According to hybrid DFT (HSE06), Ag4 Ge1 Mg2 Se8 Sn1 [No. 5] (remark: doubtful: it includes the strain energy of another functional's geometry) has a ΔHf of -0.60 eV/atom.
At the SevenNet-0 (machine-learned potential) level, Al1 Ir2 Mg2 (100) [No. 71] (slab thickness = 7.8 Å) shows a surface energy of 1.31 J/m².